DFT results

Calculations on a Ba<sub>Rb</sub> center in Rb<sub>2</sub>PdF<sub>6</sub> (Fm-3m, No. 225) with r2SCAN with HSE06 band edges (remark: further charges may be stable; Its formation energy is below zero at every Fermi level, so either the crystal takes up this defect in bulk, or a competing phase that would limit it isn't listed) yield an E<sub>ZPL</sub> (hole capture, initial charge 0) of 2.25 eV, a d<sub>FC</sub> (hole capture, initial charge state 0) of 1.52 eV, an average vibrational quantum for hole capture by a center of charge 0 of 43 meV, a lower bound to the Huang-Rhys S factor for hole capture at a centre in charge state 0 of 35.3, a classical activation barrier to radiationless hole capture at a centre of charge 0 of 0.09 eV and a luminescence peak if a centre of charge 0 captures a hole radiatively of 0.73 eV.